Simulation summary

With r2SCAN, we obtain for ZrTa9Si6 [Amm2] (no spin) a density of 12.10 g/cm³, a cohesive energy of 7.18 eV/atom and a states at Fermi level of 0.463 per eV per atom. With HSE06, we obtain for AgGaTeS [Cc] a calculated band gap of 1.6 eV. Calculations on zinc vanadium oxide (Zn₃₅VO₃₆) [P3m1, No. 156] with r2SCAN (remark: the magnetic order is undecided) yield a net moment of 0.0 μB/atom. With r2SCAN, we obtain for potassium uranium oxide (K₄U₃O₁₀) [I4/mmm, No. 139] a density of 6.05 g/cm³, an energy above competing phases of 22 meV/atom and a cohesive energy of 5.87 eV/atom.